free-standing ZrO2 slab (parent phase: polar orthorhombic Pca21, orientation: (001), cation layers: 6), polar c axis, 1×2 cell, 2 OH⁻ on the P+ face and 2 H⁺ on the P− face, 2 Sc_Zr + 1 V_O per 53 Å² cell, Sc in the outermost cation layer of the P+ face by r2SCAN+rVV10 (remark: not checked against measurements; includes a lasting rearrangement of the host) => mean effective coordination number of Sc 5.8, mean bond length of Sc 2.117 Å, mean Bader charge of Sc 2.10 e, shortest distance from Sc to Sc 3.34 Å, shortest distance from Sc to O vacancy 3.92 Å, mean change in the bond vectors far from the dopants 0.09 Å